DFT results

Cd<sub>2</sub>Cs<sub>2</sub>SSe<sub>2</sub> [No. 12], lattice fixed to that of Rb<sub>2</sub>Cd<sub>2</sub>SSe<sub>2</sub> | mBEEF | computed smallest direct gap 2.175 eV
Ga2In2AlN5 [R-3m] | DD-PBE0 | computed smallest direct gap 2.400 eV
ScBaGeF [No. 129], biaxially strained by -1% in the (110) plane | DD-r2SCANH | computed smallest direct gap 1.692 eV
Cd3HgTe4 [P-43m] | HSE06 | computed smallest direct gap 1.053 eV; vs measured: Cd0.75Hg0.25Te (alloy, F-43m): optical gap 1.03 eV (film, electrodeposited, annealed at 300 C, optical absorption)